Computed values

| Formula | Space group | System | Method | Total magnetic moment per atom [μB per atom] |
|---|---|---|---|---|
| RbCrSnSe4 | P1 | P1 order with 56% unlike pairs | r2SCAN meta-GGA | 0.43 |